Simulation summary

Calculations on (Sn_Ga + H) near the a-SiO2/a-InGaZnO4 interface (model 2) (2.5 Å into the amorphous InGaZnO4 from interface 1) with HISS (remark: one site in one model; shallow levels aren't counted; includes a wider rearrangement of the stack) yield a charge state stable throughout the band gap of amorphous InGaZnO4 of 2 e.